Computed values

[HISS+SOC] Zr2CO in No. 123 (remark: doubtful: the cell and its end members may not have kept one structure): alloy formation enthalpy from the Fm-3m parent compounds ZrC and ZrO = -172.2 meV atom⁻¹
[RPA@r2SCAN] Zr4CO3 in No. 221 (remark: doubtful: the cell and its end members may not have kept one structure): alloy formation enthalpy from the Fm-3m parent compounds ZrC and ZrO = -93.32 meV atom⁻¹
[MS2] Zr4C3O in No. 221 (remark: doubtful: the cell and its end members may not have kept one structure): alloy formation enthalpy from the Fm-3m parent compounds ZrC and ZrO = -118.0 meV atom⁻¹